First-principles data

cadmium germanium diphosphide (R3m, #160) | AM05 (remark: doubtful: it includes the strain energy of another functional's geometry) | formation energy from the elements 0.0 eV/atom [measured: CdGeP2 (I-42d): formation enthalpy -97.2 kJ/mol]
ZnCdMgTe$_3$ (P3m1, #156) | DFT (PBEsol) (remark: doubtful) | mean electronic dielectric constant ε$_∞$ 7.956 | directionally averaged long-wavelength refractive index 2.821
alpha-boric oxide | DFT (PBEsol) | CBM effective mass 1.62 mₑ
AlLuO3 (P-3m1) | RPBE | CBM effective mass 0.38 mₑ
CuFe$_2$Sb (I$\bar{4}$2m, #121) | DFT (PBE) | formation energy from the elements 0.2 eV/atom
ordered Sn$_{1.5}$Ge$_{0.5}$SiN$_4$ (Pm, #6) | HSE06@PBE | calculated energy band gap 2.3 eV
Sn$_2$Fe$_3$Mo$_3$ (Amm2, #38), -1.2% uniaxial deformation along [001] | DFT (PBEsol) | maximum first-shell Sn–neighbour separation r$_{max}$ 2.898 Å | mean strain normal to the load axis 0.385 %
alpha-Si3N4 (P31c), -1.5% uniaxial strain along [0001], other dimensions held | DFT (PBEsol) (remark: doubtful) | harmonic mean of the directional hole effective masses 1.314 mₑ
Sr$_3$O$_2$Se (P$\bar{3}$m1, #164) | DFT (r2SCAN) | formation energy from the elements -2.6 eV/atom
SnZrTe (P4/nmm, #129), keeping the ZrGeTe lattice | hybrid DFT (HSE06) | calculated energy band gap 0.0 eV
silver aluminum ditelluride (P$\bar{4}$m2, #115), at a pressure of 1 GPa | DFT (PBE) | lattice parameter a 4.335 Å | c-axis lattice parameter 6.545 Å | ρ 5.266 g/cm³ | mean nearest-neighbour (NN) spacing 2.690 Å | avg. NN distance at the Al site (4 neighbors) 2.664 Å
Ti3SiO8 (P2/m) | DFT (PBEsol) | formation energy from the elements -3.0 eV/atom
lithium bismuthate (R$\bar{3}$c, #167) | DFT (PBEsol) | lowest zone-center optical phonon frequency (negative if imaginary) -169.1 cm⁻¹
wurtzite GaAs (P63mc), +3% biaxial strain in the (0001) plane | MS2 | E$_{strained}$ − E$_{unstrained}$ 20.98 meV atom⁻¹ | average in-plane stress (tensile positive) 4.611 GPa
GaAl2As3 (P3m1) | SevenNet-0 (machine-learned potential) | volume 24 Å3/atom
WTiSi$_4$ (F222, #22) | DFT (r2SCAN) | average DOS within approximately ±0.2 eV of the Fermi level 0.286 states/eV per atom